Compound	Symmetry	Case	Theory	Remark	Maximum zone-center phonon frequency (no LO-TO splitting) [cm^-1]
InGa2Al3Sb6	P3m1	-2% biaxial strain in the (11-20) plane	PET-MAD-S 1.6+D3(BJ) (machine-learned potential)	without LO-TO splitting	338
tetragonal BiMgBaF	P4/nmm, tetragonal	-	PBEsol	without LO-TO splitting	267